First-principles data

amorphous Al2O3 surface at a coverage of 7.2 F atoms per nm², surface Al atom (bonded to F and 3 O; 1.6 Å below the adsorbate-free surface's top heavy atom) beside intact adsorbed AlMe2(OiPr), coverage 0.90 per nm²; r2SCAN ΔSCF on r2SCAN+rVV10 geometries (remark: its lab check passed, but had no case like this; one small patch, and a learned potential made the glass; the surface is metastable, as it has a lower form; a bond of the surface opens); Al 2p3/2 CLS relative to the substrate component -0.12 eV; Al 2p3/2 CLS in the initial-state approximation, relative to the substrate peak -0.49 eV; final-state term of ΔEB(Al 2p3/2) relative to the substrate peak 0.37 eV
F/AlN(0001) at θ = 0.75 F per surface Al, surface Al atom (bonded to 3 N; 2.1 Å below the adsorbate-free surface's top heavy atom) beside intact adsorbed AlMe3, coverage 1.00 per nm²; PBEsol ΔSCF on r2SCAN+rVV10 geometries (remark: its lab check passed, but had no case like this; the slab has an unscreened polarization field; the slab's own field lowers the top's lines by roughly 0.55 eV against the substrate's; a bond of the surface opens); Al 2p3/2 CLS relative to the substrate component 0.74 eV